DFT results

Zr2PPo (R-3m)
functional: DFT (PBEsol)
ρ_ph(300 K) along the most conductive axis: 22.52 micro-ohm cm
ratio of the resistivity along the least conductive direction to that along the most conductive: 4.15
phonon contribution to the electrical resistivity at 77 K (Ziman formula): 5.22 micro-ohm cm
temperature coefficient of the phonon-limited resistivity at 300 K: 0.36 % per K
Drude scattering time τ at 300 K: 10.6 fs
plasma frequency (PBEsol): 3.91 eV

Ni2YSi2 (I4/mmm)
functional: DFT (PBEsol)
ρ_ph(300 K) along the most conductive axis: 11.60 micro-ohm cm
ratio of the resistivity along the least conductive direction to that along the most conductive: 1.77
300 K nanowire resistivity for a square cross section 8 nm on a side: 18.9 micro-ohm cm

Al2LaSi2 (P-3m1)
functional: DFT (PBEsol)
ρ_ph(300 K) along the most conductive axis: 14.06 micro-ohm cm
ratio of the resistivity along the least conductive direction to that along the most conductive: 4.70
phonon contribution to the electrical resistivity at 77 K (Ziman formula): 2.57 micro-ohm cm
temperature coefficient of the phonon-limited resistivity at 300 K: 0.38 % per K
Drude scattering time τ at 300 K: 13.5 fs
plasma frequency (PBEsol): 4.37 eV

Au4Mg2Ca (I4/mmm)
functional: DFT (PBEsol)
ρ_ph(300 K) along the most conductive axis: 9.19 micro-ohm cm
ratio of the resistivity along the least conductive direction to that along the most conductive: 1.34
phonon contribution to the electrical resistivity at 77 K (Ziman formula): 2.04 micro-ohm cm
temperature coefficient of the phonon-limited resistivity at 300 K: 0.35 % per K
Drude scattering time τ at 300 K: 16.1 fs
plasma frequency (PBEsol): 5.50 eV

Ag4Mg (I4/m)
functional: DFT (PBEsol)
ρ_ph(300 K) along the most conductive axis: 2.75 micro-ohm cm
ratio of the resistivity along the least conductive direction to that along the most conductive: 1.04
phonon contribution to the electrical resistivity at 77 K (Ziman formula): 0.52 micro-ohm cm
temperature coefficient of the phonon-limited resistivity at 300 K: 0.35 % per K
Drude scattering time τ at 300 K: 24.7 fs
plasma frequency (PBEsol): 8.44 eV

Co2CaSi2 (I4/mmm)
functional: DFT (PBEsol)
ρ_ph(300 K) along the most conductive axis: 8.68 micro-ohm cm
ratio of the resistivity along the least conductive direction to that along the most conductive: 1.63
phonon contribution to the electrical resistivity at 77 K (Ziman formula): 1.11 micro-ohm cm
temperature coefficient of the phonon-limited resistivity at 300 K: 0.404 % per K
Drude scattering time τ at 300 K: 25.0 fs
plasma frequency (PBEsol): 4.09 eV

Al2Cu2YLi (Cmmm)
functional: DFT (r2SCAN)
ρ_ph(300 K) along the most conductive axis: 13.51 micro-ohm cm
ratio of the resistivity along the least conductive direction to that along the most conductive: 2.00
phonon contribution to the resistivity at 77 K (Ziman formula, r2SCAN meta-GGA): 2.74 micro-ohm cm
temperature coefficient of resistivity (TCR) due to electron-phonon scattering at 300 K, calculated with r2SCAN: 0.373 % per K
Drude relaxation time at 300 K (r2SCAN): 10.7 fs
ħω_p (r²SCAN): 4.96 eV

Os3Ti2Hf (P4/mmm)
functional: DFT (PBEsol)
ρ_ph(300 K) along the most conductive axis: 4.47 micro-ohm cm
ratio of the resistivity along the least conductive direction to that along the most conductive: 1.04
phonon contribution to the electrical resistivity at 77 K (Ziman formula): 0.53 micro-ohm cm
temperature coefficient of the phonon-limited resistivity at 300 K: 0.384 % per K
Drude scattering time τ at 300 K: 54.1 fs
plasma frequency (PBEsol): 4.46 eV

SnAuLi (P63/mmc)
functional: DFT (PBEsol)
ρ_ph(300 K) along the most conductive axis: 12.79 micro-ohm cm
ratio of the resistivity along the least conductive direction to that along the most conductive: 1.56
phonon contribution to the electrical resistivity at 77 K (Ziman formula): 3.71 micro-ohm cm
temperature coefficient of the phonon-limited resistivity at 300 K: 0.34 % per K
Drude scattering time τ at 300 K: 7.1 fs
plasma frequency (PBEsol): 6.40 eV

Ti2CO (R-3m)
functional: DFT (PBEsol)
ρ_ph(300 K) along the most conductive axis: 10.53 micro-ohm cm
ratio of the resistivity along the least conductive direction to that along the most conductive: 2.87
phonon contribution to the electrical resistivity at 77 K (Ziman formula): 0.67 micro-ohm cm
temperature coefficient of the phonon-limited resistivity at 300 K: 0.46 % per K
Drude scattering time τ at 300 K: 10.3 fs
plasma frequency (PBEsol): 5.94 eV

rock-salt LaTe (Fm-3m)
functional: DFT (PBEsol)
ρ_ph(300 K) along the most conductive axis: 23.48 micro-ohm cm
ratio of the resistivity along the least conductive direction to that along the most conductive: 1.00
phonon contribution to the electrical resistivity at 77 K (Ziman formula): 5.02 micro-ohm cm
temperature coefficient of the phonon-limited resistivity at 300 K: 0.34 % per K
Drude scattering time τ at 300 K: 8.5 fs
plasma frequency (PBEsol): 4.96 eV

AlZn2Li (P-6m2)
functional: DFT (r2SCAN)
ρ_ph(300 K) along the most conductive axis: 9.47 micro-ohm cm
ratio of the resistivity along the least conductive direction to that along the most conductive: 1.79
phonon contribution to the resistivity at 77 K (Ziman formula, r2SCAN meta-GGA): 1.99 micro-ohm cm
temperature coefficient of resistivity (TCR) due to electron-phonon scattering at 300 K, calculated with r2SCAN: 0.36 % per K
Drude relaxation time at 300 K (r2SCAN): 7.3 fs
ħω_p (r²SCAN): 7.79 eV

ZnCuPt2 (P4/mmm)
functional: DFT (PBEsol)
ρ_ph(300 K) along the most conductive axis: 4.24 micro-ohm cm
ratio of the resistivity along the least conductive direction to that along the most conductive: 1.28
phonon contribution to the electrical resistivity at 77 K (Ziman formula): 0.96 micro-ohm cm
temperature coefficient of the phonon-limited resistivity at 300 K: 0.35 % per K
Drude scattering time τ at 300 K: 23.4 fs
plasma frequency (PBEsol): 6.50 eV

Hf4C3N (Pm-3m)
functional: DFT (PBEsol)
ρ_ph(300 K) along the most conductive axis: 13.21 micro-ohm cm
ratio of the resistivity along the least conductive direction to that along the most conductive: 1.00
300 K nanowire resistivity for a square cross section 8 nm on a side: 25.8 micro-ohm cm

InHf2C MAX phase
functional: DFT (PBEsol)
ρ_ph(300 K) along the most conductive axis: 9.00 micro-ohm cm
ratio of the resistivity along the least conductive direction to that along the most conductive: 4.93
phonon contribution to the electrical resistivity at 77 K (Ziman formula): 1.90 micro-ohm cm
temperature coefficient of the phonon-limited resistivity at 300 K: 0.38 % per K
Drude scattering time τ at 300 K: 24.2 fs
plasma frequency (PBEsol): 4.06 eV

Ti2CSb (P63/mmc)
functional: DFT (r2SCAN)
ρ_ph(300 K) along the most conductive axis: 22.47 micro-ohm cm